Simulation summary

We ran r²SCAN+rVV10 on ordered SrSe0.75S0.25 (R-3m, rhombohedral) and found that its E_f is -2.41 eV/atom. When B6CaTa2 (Immm, orthorhombic) is calculated with r2SCAN, the E_f is -0.52 eV/atom. We ran r2SCAN on Se3Tb2 (Pnma, orthorhombic) and found that its E_f is -2.19 eV/atom. When GeS2Sc4 (Pnma, orthorhombic) is calculated with r2SCAN, the E_f is -1.54 eV/atom. We ran r²SCAN+rVV10 on Pm6S4Zn (Cmcm, orthorhombic) and found that its E_f is -1.79 eV/atom. We ran HSE06 on Be4LiP3 (R-3m, rhombohedral) and found that its E_f is -0.44 eV/atom. We ran HSE06 on O20Sn7Ti3 (Cmmm, orthorhombic) and found that its E_f is -2.11 eV/atom. When Y2ZrO5 (Pnma) is calculated with r2SCAN, the E_f is -3.77 eV/atom.